Computed values

Task: estimate the r2SCAN+rVV10 result for Mo3Ge (100) grown on NiTiO3 (10-11) (remark: this method failed a lab check: work of separation).
Answer: work of separation (WoS) 2.43 J/m²

Q: What does r2SCAN+rVV10 give for Ti2Se (100) grown on V3Sn (100)?
A: The work of separation (WoS) is 2.95 J/m², the minimum atom–atom distance between film and substrate is 2.36 angstrom and the ΔΦ (Ti2Se relative to V3Sn) is 0.16 eV.

Q: What does r2SCAN+rVV10 give for F-43m AlSb(110) on C2/c Ta2O5(100)?
A: The work of separation (WoS) is 0.58 J/m², the minimum atom–atom distance between film and substrate is 1.81 angstrom and the potential step due to the interface dipole is 0.22 eV.

Q: What does r2SCAN+rVV10 give for WS2 (0001) grown on B6O (0001)?
A: The work of separation (WoS) is 0.40 J/m², the minimum atom–atom distance between film and substrate is 2.43 angstrom and the potential step due to the interface dipole is -0.05 eV.